Simulation summary

| compound | space group | system | functional | remark | isotropic ⁹⁵Mo hyperfine coupling a [MHz] | axial ⁹⁵Mo hyperfine coupling b (A∥ = a + 2b) [MHz] |
|---|---|---|---|---|---|---|
| m-hafnia | - | Mo substituting for Hf (MoHf), charge 0, spin 1, about C1 symmetry, nucleus: Mo with 7 O at 2.01 to 2.19 Å, part of the defect and with the most spin | DD-PBE0 on HSE06 geometries | transition-metal guests' couplings missed their lab check; the orbital term is left out, and may be large | 92.4 | -9.47 |
| diamond cubic Si | Fd-3m | Mo on Si's site, charge -1, spin 1/2, about D2d symmetry, nucleus: Mo with 4 Si at 2.41 Å, part of the defect and with the most spin | DD-PBE0 on HSE06 geometries | transition-metal guests' couplings missed their lab check; the orbital term is left out, and may be large | 29.7 | -15.7 |